Computed values

Q: What does r2SCAN give for Mg on Si's site next to interstitial H in alpha-quartz SiO2 (P3221) (net spin 1 μB at charge -2 and 0 μB at charge -3) (remark: one charge is never the lowest (negative U); the pair isn't bound at some charges; an unsure charge correction; such values missed their lab check)?
A: The reorganisation energy λ for q = -2, starting at the q = -3 equilibrium geometry is 2.64 eV and the reorganisation energy λ for q = -3, starting at the q = -2 equilibrium geometry is 2.96 eV.

Task: estimate the HSE06 on r2SCAN geometries result for an In atom (bonded to 5 O; to 6 O without the defect; 2.12 Å from the defect) at an O vacancy (charge +2; the missing O was bonded to 2 In and 1 Ga; nearest metals In at 2.1 Å, In at 2.5 Å, Ga at 2.6 Å, Ga at 3.2 Å and Zn at 3.6 Å) in underdense amorphous InGaZnO4 of density 5.53 g/cm³ (remark: such values missed their lab check, which had only other elements; a learned potential made the glass; includes a lasting rearrangement of the glass; the sign means little, as η is near 1).
Answer: ¹¹⁵In nuclear quadrupole coupling constant (C_Q) 264 MHz

Task: estimate the PBE0-D3(BJ) result for the gas-phase reaction MgCp(NiPr2) → MgCp + NiPr2.
Answer: d(Mg-N) to the leaving ligand in the reactant 1.916 Å, total Wiberg-Mayer bond order to the dissociating ligand 0.42, relaxed force constant (1/compliance constant) of the scissile bond 244 N/m, total Bader charge of the departing ligand in the reactant complex -0.84 e and ΔE_elec for dissociation into unrelaxed fragments 298 kJ/mol

Q: What does rev-vdW-DF2 give for an interstitial F atom beneath the C54-TiSi2(111) surface with Si termination (axes a < b < c, the most weakly bound atom of an adsorbed layer of 4.4 F atoms/nm² (3 per cell), with the others left on the surface, most stable site 2.15 to 4.3 Å deep) (remark: the clean surface is partly reconstructed)?
A: The F vib. freq. (fixed host, min. of 3 modes) is 224 cm^-1, the F vibrational frequency (second highest of three modes, frozen lattice) is 277 cm^-1 and the F vib. freq. (fixed host, max. of 3 modes) is 381 cm^-1.

Task: estimate the DD-PBE0 on r2SCAN geometries result for Li interstitial in a-ZrSiO4 (Fermi level at mid-gap) (remark: not checked against measurements; a learned potential made the glass).
Answer: energetically favored charge state 1 e

Q: What does RPBE on rescaled r2SCAN geometries give for an isolated 0.92 nm thick (111) slab of CoSi2 (Fm-3m) (9 atomic layers, both faces Si-terminated and cut 0.77 Å above the next Co layer) (remark: this method missed its lab check on elements' work functions)?
A: The work function is 5.10 eV.

Task: estimate the RPBE result for a lone copper adatom on a pseudomorphic Ru monolayer film on Mo(110) (remark: not checked against measurements; the added element's arrangement is assumed).
Answer: adatom migration barrier for hopping in the most favourable direction 0.447 eV, hopping diffusion barrier E_hop along the next-easiest direction after the easiest 0.447 eV and exchange diffusion barrier with a surface atom 0.953 eV

Task: estimate the r2SCAN-D4/SMD//B3LYP-D4 result for OH⁻ attack on GeH3-H in water leading to Ge–H cleavage (3 further explicit waters, etchant at 1 mol/L, associative path) (remark: this method missed its lab check; no saddle was found, so a constrained structure stands in for it).
Answer: ΔG_TS2 relative to the free reactants (Ge-H breaking, T = 25 °C) 116.5 kJ/mol

Q: What does ωB97M-V//PBE0-D3(BJ) in PySCF give for the gas-phase reaction AlMe2(OiPr) + HF → AlMe2F + iPrOH (remark: not checked against measurements)?
A: The ΔH(298 K) of reaction is -51.0 kJ/mol.

Q: What does r2SCAN give for a freestanding nanowire (growth direction [2-1-10], diameter 0.62 nm) of Ru (P63/mmc) (6 atoms per repeat)?
A: The fractional coordination loss 1 − ⟨Z⟩/Z_bulk of the ideal cut (neighbors within 3.17 Å) is 39 % and the fraction of undercoordinated atoms in the ideal bulk-cut structure is 100 %.

Task: estimate the r2SCAN+rVV10 result for a freestanding HfO2 membrane with (111) faces and 5 cation layers, derived from the polar oIII polymorph (Pca2_1) (polar axis c, at +3% biaxial strain, bare) (remark: not checked against measurements; the k-mesh can miss a band edge).
Answer: IE (positive polar face) 6.15 eV, ionization energy of the negative polar surface 6.96 eV, electron affinity E_vac − E_C on the side with positive bound polarization charge 2.46 eV, electron affinity of the negative polar surface 3.27 eV and computed energy band gap (counting any surface states) 3.69 eV

Q: What does r2SCAN+rVV10 give for CF-adsorbed hydroxylated α-Al2O3 (0001) surface, 15.3 bridging OH groups/nm² (coverage 0.73 per nm², intact)?
A: The adsorbate charge state from Bader charge analysis (net charge, electron gain negative) is -0.20 e, the ΔE_vac on adsorption is 0.69 eV and the size of the Hirshfeld-partitioned spin moment on the adsorbed species is 0.82 μB.